DFT results

Calculations on GaAl$_{2}$P$_{3}$(110) (space group C222$_{1}$) (5.2 Å film) with HSE06 yield a computed minimum direct band gap of 2.535 eV.
Calculations on ordered AlP$_{0.5}$As$_{0.5}$(100) (space group Pmn2$_{1}$) (9.8 Å film) with r2SCAN yield a computed minimum direct band gap of 2.227 eV.
With HSE06, we obtain for Yb$_{2}$OS$_{2}$(010) (space group P2$_{1}$/c) (13.4 Å film) (remark: 4f levels left out) a computed minimum direct band gap of 3.472 eV.
With r2SCAN, we obtain for cobalt(III) chloride (space group P$\bar{3}$1m) a computed minimum direct band gap of 1.726 eV.